DFT results

AuAg3 [C2/m] was studied in LDA, where its shortest interatomic contact equals 2.802 Å.
Ge3SiC [Cm] was studied in PET-OMat-S (machine-learned potential), where its GH equals 60.93 GPa, its aggregate Young's modulus Y (VRH) equals 149.3 GPa, its Γ-point frequency of the computational cell's topmost phonon branch equals 741.9 1/cm and its energy relative to the composition-weighted average of Ge3Si2 and Ge3C2 in their Cm forms equals 7.063 meV atom⁻¹.
Within r²SCAN, a neutral La vacancy (V_{La}) in LaNi2Ge2 [I4/mmm] (25-atom simulation cell) (remark: doubtful: the average over energy may be far from the value at the Fermi level itself, and can even change the other way) is found to have an electronic density of states near the Fermi level (within about 0.4 eV) of 0.714 states/eV per atom.
In3Al2As2Sb3 [R3m] was studied in PET-MAD-S 1.6 (machine-learned potential), where its ΔEf equals -0.29 eV per atom.